DFT results

Al₃Ga₅N₈ (R3m) / HSE06 / calculated E_g (direct): 3.464 eV
calcium titanium oxide (R3c) / GW (G0W0 from HSE06) / calculated E_g (direct): 5.090 eV; vs lab value: CaTiO3 (orthorhombic perovskite, Pnma): smallest direct gap 3.5 eV (Gamma-Gamma, approximate)
Zn₃Cd₃S₂Se₄ (P3m1), -0.8% uniaxial strain along [1-100] / HSE06 / calculated E_g (direct): 1.756 eV / strain-induced change in total energy: 0.289 meV/atom / axial stress under uniaxial loading (tensile positive): -0.465 GPa
Al₃GaAs₂PSb (Pm) / HSE06 / calculated E_g (direct): 0.947 eV